First-principles data

DFT (LDA) run on Mo2 Nb1 Re1 S8 [P3m1], (0001) plane strained biaxially by +1.5% finished: density of electronic states g(E) within roughly 0.4 eV on either side of the Fermi level = 0.404 states/eV per atom, spin polarisation near the Fermi level = 2.22 %
DFT-r2SCAN run on Mo1 Nb3 Se8 [Pmm2], (010) plane strained biaxially by -1.5% (remark: doubtful: the k-mesh, or the interpolation on it, may be too coarse) finished: density of electronic states g(E) within roughly 0.4 eV on either side of the Fermi level = 0.595 states/eV per atom
DFT-PBEsol run on Nb7Co6 [R-3m] finished: density of electronic states g(E) within roughly 0.4 eV on either side of the Fermi level = 1.067 states/eV per atom
TPSS run on Al2 C4 Ta3 Ti3 [P3m1] finished: density of electronic states g(E) within roughly 0.4 eV on either side of the Fermi level = 0.313 states/eV per atom
DFT-PBE run on Co6 Ge5 Si1 Zr1 [P6mm], pressure: 10 GPa finished: density of electronic states g(E) within roughly 0.4 eV on either side of the Fermi level = 0.674 states/eV per atom
DFT-r2SCAN run on Mo2 N6 Ta1 W3 [P3m1], (0001) plane strained biaxially by +1.6% finished: density of electronic states g(E) within roughly 0.4 eV on either side of the Fermi level = 0.504 states/eV per atom, strain-induced change in total energy = 10.58 meV atom⁻¹, mean in-plane normal stress in the tension-positive convention = 10.20 GPa
LAK run on Mg2 Ni1 [P6_222], pressure: 20 GPa finished: density of electronic states g(E) within roughly 0.4 eV on either side of the Fermi level = 0.406 states/eV per atom
optB88-vdW run on N3 Nb2 Ta1 [P-62m] finished: density of electronic states g(E) within roughly 0.4 eV on either side of the Fermi level = 0.193 states/eV per atom
PBE+D3(BJ) run on Pt2 Se3 Te1 [P-3m1], (0001) plane strained biaxially by -2% (remark: doubtful: it relaxed to a cell whose proportions differ from the given one's by over 8%) finished: density of electronic states g(E) within roughly 0.4 eV on either side of the Fermi level = 0.340 states/eV per atom, strain-induced change in total energy = 9.367 meV atom⁻¹, mean in-plane normal stress in the tension-positive convention = -3.630 GPa
DFT-PBEsol run on Cu2 H3 I1 O3 [R-3m] finished: density of electronic states g(E) within roughly 0.4 eV on either side of the Fermi level = 0.506 states/eV per atom, spin polarisation near the Fermi level = -17.00 %, largest local spin magnetic moment μ_spin = 0.549 μ_B
DFT-r2SCAN run on Al2 As3 B4 N3 [P3m1], using the Al2B4N3P3 cell parameters (remark: doubtful) finished: density of electronic states g(E) within roughly 0.4 eV on either side of the Fermi level = 0.285 states/eV per atom
DFT-PBEsol run on Al5 V2 [P4/mbm], -1% uniaxial deformation along [100] finished: density of electronic states g(E) within roughly 0.4 eV on either side of the Fermi level = 0.592 states/eV per atom, strain-induced change in total energy = 1.073 meV atom⁻¹, σ (uniaxial, tension positive) = -2.289 GPa
GFN1-xTB (tight binding) run on Mo2 Nb1 S8 W1 [Imm2], (010) plane strained biaxially by +0.5% (remark: doubtful: it relaxed to a cell whose proportions differ from the given one's by over 8%) finished: density of electronic states g(E) within roughly 0.4 eV on either side of the Fermi level = 0.297 states/eV per atom, strain-induced change in total energy = 0.610 meV atom⁻¹, mean in-plane normal stress in the tension-positive convention = 0.898 GPa
DFT-r2SCAN run on Nb1 P4 [P4/mmm] finished: density of electronic states g(E) within roughly 0.4 eV on either side of the Fermi level = 0.369 states/eV per atom, maximum phonon frequency at Γ (simulation cell) = 466.9 cm⁻¹
BLYP run on Co4 Nb1 Ta1 [R-3m], AFM, alternating (11-20) planes finished: density of electronic states g(E) within roughly 0.4 eV on either side of the Fermi level = 1.470 states/eV per atom, largest local spin magnetic moment μ_spin = 0.003 μ_B
DFT-PBEsol run on Nb6CP5 [P2/m] finished: density of electronic states g(E) within roughly 0.4 eV on either side of the Fermi level = 0.579 states/eV per atom
DFT-PBE run on MoPtS4 [P-3m1] finished: density of electronic states g(E) within roughly 0.4 eV on either side of the Fermi level = 0.349 states/eV per atom
DFT-PBEsol run on Al1 Cu1 In1 [Amm2], +0.5% uniaxial deformation along [100] finished: density of electronic states g(E) within roughly 0.4 eV on either side of the Fermi level = 0.342 states/eV per atom
DFT-PBE run on iron (Fe) [I4/mmm] finished: density of electronic states g(E) within roughly 0.4 eV on either side of the Fermi level = 1.259 states/eV per atom, largest local spin magnetic moment μ_spin = 1.545 μ_B [measured: Fe (γ, Fm-3m): ordered moment = 0.7 μB (for Fe, neutron diffraction)]
DFT-PBEsol run on Ti2Al3C4 [P63/mmc] finished: density of electronic states g(E) within roughly 0.4 eV on either side of the Fermi level = 0.164 states/eV per atom
DFT (LDA) run on B2 Cr5 Si1 [I4/mcm] finished: density of electronic states g(E) within roughly 0.4 eV on either side of the Fermi level = 1.001 states/eV per atom
DFT (LDA) run on Al3 Ni3 Y1 Zr2 [Imm2], (001) plane strained biaxially by +2.4% finished: density of electronic states g(E) within roughly 0.4 eV on either side of the Fermi level = 0.640 states/eV per atom
DFT-r2SCAN run on Hf2 N6 Ti3 V1 [Cm], +1.5% uniaxial deformation along [001] finished: density of electronic states g(E) within roughly 0.4 eV on either side of the Fermi level = 0.389 states/eV per atom, strain-induced change in total energy = 3.011 meV atom⁻¹, σ (uniaxial, tension positive) = 6.305 GPa
DFT-PBEsol run on Hf1 O4 V1 [P2_1/c], using the TiVO4 cell parameters finished: density of electronic states g(E) within roughly 0.4 eV on either side of the Fermi level = 0.395 states/eV per atom, spin polarisation near the Fermi level = 89.07 %, largest local spin magnetic moment μ_spin = 0.940 μ_B